monoclinic Sr₂Mg₂Pt (C2/c, monoclinic)
functional: r2SCAN meta-GGA
nearest neighbours (Mg–Pt): 2.69 Å
nearest neighbours (Sr–Pt): 3.18 Å

tetragonal Ti₂W₂Mn (I4/mmm, tetragonal)
functional: r2SCAN meta-GGA
states at the Fermi level per eV per atom of its element (Ti 3d): 0.95
states at the Fermi level per eV per atom of its element (W 5d): 0.46
states at the Fermi level per eV per atom of its element (Mn 3d): 1.27